PBEsol ΔSCF on r2SCAN+rVV10 geometries predicts that a C atom (in C7H17HfN2O2; bonded to 3 H and C; one of 2 alike) of the adsorbed product of the step O-Hf(NEtMe)3* + HCOOH → O-Hf(NEtMe)2(O2CH)* + HNEtMe (earlier: Hf(NEtMe)4 binds at O-H and loses NEtMe as HNEtMe) on silanol-terminated SiO2 (α-cristobalite, (101) face) with 4.9 single ≡Si–OH sites per nm² (coverage 0.61 per nm²) (remark: not checked against measurements; the product may have lower forms) has a C 1s XPS chemical shift with respect to C bonded to 3 H and one C in gaseous tetrakis(ethylmethylamido)hafnium of -0.28 eV.